DFT results

With r²SCAN, we obtain for Sr₂Be₂SbAs₃ [Cm, no. 8] a mass per unit volume of 5.03 g cm⁻³, an energy relative to competing phases of 33 meV atom⁻¹ and a cohesive energy E_c of 3.54 eV/atom. With r2SCAN+rVV10, we obtain for Co₃Ti₃SbTe₃ [R3m, no. 160] a net magnetic moment μ of 0.0 μB per atom. With GGA-PBE, we obtain for LaGeTe [Pnma, no. 62] a net magnetic moment μ of 0.0 μB per atom. With HSE, we obtain for Ba₂OClF [Cmme, no. 67] a calculated minimum direct band gap of 4.75 eV. With r²SCAN, we obtain for NbIBr₃ [C2/m, no. 12] a cell volume per atom of 34 A^3/atom. With r2SCAN+rVV10, we obtain for LiFeSe₂ [R3m, no. 160] a formation enthalpy of -0.7 eV/atom. With r²SCAN, we obtain for Mo₃S₃Br [R3̄, no. 148] a modulus of elasticity in shear of 18.6 GPa and a Young's modulus of 48.8 GPa. Calculations on MgMn₂As₂ [Cm, no. 8] with r²SCAN yield a mass per unit volume of 4.70 g cm⁻³, an energy relative to competing phases of 98 meV atom⁻¹ and a cohesive energy E_c of 3.25 eV/atom.